Q: What does PBEsol (partly with r2SCAN force constants) + T-matrix and Boltzmann transport give for Si at the Al position in 2H-AlN (charge state +1, free-carrier scattering neglected, directionally averaged) (remark: the same calculation in r2SCAN missed its lab check on dopants that give free carriers; the defect's scattering is probably a little low)?
A: The critical defect concentration for a 10% drop in κ_L at 300 K is 8.5e+19 cm⁻³.

Task: estimate the PBEsol (partly with r2SCAN force constants) + T-matrix and Boltzmann transport result for Ag at the In position in zinc-blende InP (defect charge -2, carrier-phonon scattering not included) (remark: the same calculation in r2SCAN missed its lab check on dopants that give free carriers; the defect's scattering is probably a little low; the change in the bonds probably reaches beyond the atoms calculated).
Answer: critical defect concentration for a 10% drop in κ_L at 300 K 7.2e+18 cm⁻³ and critical defect concentration for a 50% drop in κ_L at 300 K 1.3e+20 cm⁻³

Q: What does HSE06 (partly with r2SCAN force constants) + T-matrix and Boltzmann transport give for Sn at the Si position in 4H-SiC (polytype 4H, site Si_h, defect charge q = 0, directional avg.) (remark: the same calculation in r2SCAN missed its lab check; from a small supercell, whose images affect the defect strongly)?
A: The critical defect concentration for a 10% drop in κ_L at 300 K is 1.2e+18 cm⁻³ and the critical defect concentration for a 50% drop in κ_L at 300 K is 4.1e+19 cm⁻³.

Task: estimate the PBEsol (partly with r2SCAN force constants) + T-matrix and Boltzmann transport result for In at the Be position in wurtzite BeO (charge state +1, free-carrier scattering neglected, directionally averaged) (remark: the same calculation in r2SCAN missed its lab check on dopants that give free carriers; the defect's scattering is probably a little low; from a small supercell, whose images affect the defect strongly).
Answer: critical defect concentration for a 10% drop in κ_L at 300 K 5e+18 cm⁻³ and critical defect concentration for a 50% drop in κ_L at 300 K 6.9e+19 cm⁻³

Task: estimate the r2SCAN + T-matrix and Boltzmann transport result for P on Si's site in beta-Si3N4 [P63/m] (charge -1, P relaxed off the site, like an interstitial beside a vacancy, no free-carrier scattering, averaged over directions) (remark: this method missed its lab check on dopants that give free carriers; the defect's scattering is probably a little low; this method makes the pure crystal's conductivity far too high; a defect's relative effect may be much too large).
Answer: critical defect concentration for a 10% drop in κ_L at 300 K 8.9e+18 cm⁻³ and critical defect concentration for a 50% drop in κ_L at 300 K 1.4e+20 cm⁻³

Q: What does r2SCAN + T-matrix and Boltzmann transport give for As on Ga's site in ZnInGaO4 [R3m] (ordered model, neutral, averaged over directions) (remark: this method missed its lab check; the real, disordered material conducts heat much less well; rough, as an atom is too loosely held to be harmonic)?
A: The critical defect concentration for a 10% drop in κ_L at 300 K is 1.3e+19 cm⁻³ and the critical defect concentration for a 50% drop in κ_L at 300 K is 3.3e+20 cm⁻³.

Q: What does PBEsol (partly with r2SCAN force constants) + T-matrix and Boltzmann transport give for Cu at the Al position in α-Al2O3 (charge q = 0, 2S = 2, direction-averaged) (remark: the same calculation in r2SCAN missed its lab check; leaves out scattering by the defect's spin or reorientation)?
A: The critical defect concentration for a 10% drop in κ_L at 300 K is 7.4e+19 cm⁻³.

Task: estimate the r2SCAN + T-matrix and Boltzmann transport result for F at the O position in tetragonal GeO2 (charge state +1, free-carrier scattering neglected, directionally averaged) (remark: this method missed its lab check on dopants that give free carriers; the defect's scattering is probably a little low).
Answer: critical defect concentration for a 10% drop in κ_L at 300 K 1.1e+20 cm⁻³

Q: What does r2SCAN + T-matrix and Boltzmann transport give for As in an interstitial position in rock-salt MgO (defect charge +3, carrier-phonon scattering not included) (remark: this method missed its lab check on dopants that give free carriers; the defect's scattering is probably a little low)?
A: The critical defect concentration for a 10% drop in κ_L at 300 K is 9.8e+18 cm⁻³ and the critical defect concentration for a 50% drop in κ_L at 300 K is 1.2e+20 cm⁻³.

Q: What does r2SCAN + T-matrix and Boltzmann transport give for a substitutional Se atom in diamond-cubic Ge (zero net charge) (remark: this method missed its lab check; rough, as its electronic state depends on the k-points; sensitive to a small gap between the defect's levels)?
A: The critical defect concentration for a 10% drop in κ_L at 300 K is 1e+19 cm⁻³ and the critical defect concentration for a 50% drop in κ_L at 300 K is 1.6e+20 cm⁻³.

Q: What does r2SCAN + T-matrix and Boltzmann transport give for a substitutional Sb atom in c-Si (defect charge +1, carrier-phonon scattering not included) (remark: this method missed its lab check on dopants that give free carriers)?
A: The critical defect concentration for a 10% drop in κ_L at 300 K is 3.3e+18 cm⁻³ and the critical defect concentration for a 50% drop in κ_L at 300 K is 7.7e+19 cm⁻³.

Q: What does PBEsol (partly with r2SCAN force constants) + T-matrix and Boltzmann transport give for Gd on C's site in C [Fd-3m] (charge -1, no free-carrier scattering) (remark: the same calculation in r2SCAN missed its lab check on dopants that give free carriers; from a small supercell, whose images affect the defect strongly)?
A: The critical defect concentration for a 10% drop in κ_L at 300 K is 5.4e+17 cm⁻³ and the critical defect concentration for a 50% drop in κ_L at 300 K is 1.3e+19 cm⁻³.

Q: What does HSE06 (partly with r2SCAN force constants) + T-matrix and Boltzmann transport give for F on P's site in zinc-blende AlP [F-43m] (charge +2, F relaxed off the site, no free-carrier scattering) (remark: the same calculation in r2SCAN missed its lab check on dopants that give free carriers; the defect's scattering is probably a little low)?
A: The critical defect concentration for a 10% drop in κ_L at 300 K is 4.2e+18 cm⁻³ and the critical defect concentration for a 50% drop in κ_L at 300 K is 5.3e+19 cm⁻³.

Task: estimate the r2SCAN + T-matrix and Boltzmann transport result for Se at the N position in alpha-GaN (charge state +1, free-carrier scattering neglected, directionally averaged) (remark: this method missed its lab check on dopants that give free carriers; the defect's scattering is probably a little low).
Answer: critical defect concentration for a 10% drop in κ_L at 300 K 6.6e+18 cm⁻³ and critical defect concentration for a 50% drop in κ_L at 300 K 1.1e+20 cm⁻³

Task: estimate the HSE06 (partly with r2SCAN force constants) + T-matrix and Boltzmann transport result for Cu at the Ga position in 3C-GaP (defect charge -2, carrier-phonon scattering not included) (remark: the same calculation in r2SCAN missed its lab check on dopants that give free carriers; the defect's scattering is probably a little low; the change in the bonds probably reaches beyond the atoms calculated).
Answer: critical defect concentration for a 10% drop in κ_L at 300 K 2.5e+19 cm⁻³ and critical defect concentration for a 50% drop in κ_L at 300 K 3.5e+20 cm⁻³

Task: estimate the r2SCAN + T-matrix and Boltzmann transport result for H in an interstitial position in cubic BN (electrically neutral, paramagnetic with 1 unpaired e⁻) (remark: this method missed its lab check; leaves out scattering by the defect's spin or reorientation).
Answer: critical defect concentration for a 10% drop in κ_L at 300 K 1.5e+19 cm⁻³ and critical defect concentration for a 50% drop in κ_L at 300 K 2.6e+20 cm⁻³